With HSE06, we obtain for Pt substituting for Au (site 2 of 3) in YPd4Au3 (space group Pmma) (1 in 12) (remark: doubtful: it includes the strain energy of another functional's geometry) a substitution energy of -0.04 eV.

Calculations on neutral copper in an interstitial position in hafnium titanium telluride (Hf2TiTe6) (space group R-3) (36 atoms per supercell) with BEEF-vdW yield a density of states within about 0.4 eV of the Fermi level of 0.457 states/eV per atom.

With r²SCAN+rVV10, we obtain for Al substituting for Sn (site 2 of 3) in CaNb6Sn6 (space group P6/mmm) (1 in 18) a density of states within about 0.4 eV of the Fermi level of 0.500 states/eV per atom.

With PBEsol, we obtain for titanium zirconium oxide (TiZrO) (space group P3m1) a density of states within about 0.4 eV of the Fermi level of 0.458 states/eV per atom, a shear modulus (Hill average) of 90.19 GPa, a Young's modulus (Hill average) of 231.8 GPa, an elastic constant C11 of 311.8 GPa, an elastic constant C12 of 89.96 GPa and an elastic constant C13 of 124.4 GPa.

Calculations on the (010) surface of MgCd2STe2 (space group Imm2) (13.2 Å film) with HSE06 yield a calculated band gap of 2.27 eV.

With r2SCAN, we obtain for the (111) surface of Ti2Rh6B (space group Fm-3m) (18.0 Å film) a work function of 5.23 eV.

Experimentally, Co (Fm-3m) has a mean surface energy of 1.95 J/m² (solid at melting point). Calculations on the (0001) facet of cobalt (space group P6/mmm) (film thickness 4.0 Å) with PET-OMat-S (machine-learned potential) yield a surface energy of 2.67 J/m2.

With r²SCAN+rVV10, we obtain for Cu substituting for Pt (site 1 of 4) in La3YPt8 (space group Cm) (1 in 24) a substitution energy of 1.15 eV.